amorphous multicomponent oxide with In, Ga and Zn cations in a mole ratio of 5:1:3, O atom (of a hydroxyl; neighbours Zn at 2.00 Å (which has 3 O), Zn at 2.11 Å (4 O), Zn at 2.16 Å (5 O); H at 0.991 Å; 0.99 Å from the defect) at interstitial H (charge -1; as a hydroxyl; nearest metals Zn at 2.3 Å, Zn at 2.6 Å, Zn at 2.6 Å, In at 2.7 Å and Ga at 3.0 Å) by r²SCAN ΔSCF (remark: a learned potential made the glass; it may ionize in a larger cell; metals trap two of the electrons, and in HSE06 such forms are almost never as stable as charge +1; without the cell's charged background, about 0.2 eV higher per unit of positive charge) => E_B(O 1s) − ⟨E_B(O 1s, defect-free film)⟩ 0.94 eV
clean (100) surface of TiN, surface Ti atom (bonded to 5 N, and to N of the adsorbate; 0.2 Å above the adsorbate-free surface's top heavy atom) beside the adsorbed product of the step SiMe3(NMe2) → SiMe3* + NMe2*, coverage 0.86 per nm² by r²SCAN ΔSCF on r²SCAN+rVV10 geometries (remark: its lab check passed, but had no case like this; its calibration, in a metal, may not carry over; the product may have lower forms) => Ti 2p3/2 XPS peak position on a Fermi-referenced binding-energy scale calibrated with one measured line 455.19 eV
α-quartz silica, H_i–As_Si pair, charge -1, spin 1/2, about C1 symmetry, nucleus: O with 1 Si at 1.58 Å and 1 As at 1.92 Å, 1.92 Å from the atom with the most spin by r²SCAN on HSE06 geometries (remark: this charge is never the stable one; in a test radical the isotropic part was over 25% off the all-electron value) => a_iso(¹⁷O) -21.6 MHz, ¹⁷O anisotropic hfi parameter (A∥ − a)/2 -15.2 MHz
aqueous-phase reaction between HCl and Ga(OH)2(AsH2)(H2O) forming AsH3 and GaCl(OH)2(H2O), undissociated molecules at 1 mol/L in pure water, no explicit solvent by LC-ωPBE-D3(BJ)/SMD//B3LYP-D4 (remark: checked against only a few measurements) => free-energy change ΔG from reactants to products at 25 °C -67.1 kJ mol⁻¹